DFT results

At the ωB97X-D3(BJ) level, the gas-phase TS for protolytic formation of SiCl₃N(CH₃)₂ from SiHCl₂N(CH₃)₂ and HCl with release of H₂ (singlet path) shows a magnitude of the imaginary wavenumber of 785 cm⁻¹, a d(Si–H) of the additional bond between the reactants of 1.82 angstrom, a Mayer bond order for the additional inter-reactant Si-H bond of 0.20 and a Hirshfeld fragment charge (first reactant) of 0.18 e.

According to ωB97X-D3(BJ), the transition state of the gas-phase ligand exchange TaI5 + TiCl4 → TaClI4 + TiCl3I (singlet path, step 2 of 2) has a magnitude of the imaginary wavenumber of 28 cm⁻¹, a d(I–Ti) of the additional bond between the reactants of 2.79 angstrom, a Mayer bond order for the additional inter-reactant I-Ti bond of 0.66 and a Hirshfeld fragment charge (first reactant) of 0.19 e.